Calculated properties

[r2SCAN+rVV10] B2 CsCl, T = 300 K: cubic anharmonic force as a percentage of the harmonic force at classical thermal displacements = 27, four-phonon scattering as a percentage of all scattering of heat-carrying phonons = 22, 100 × κC/(κP + κC) = 3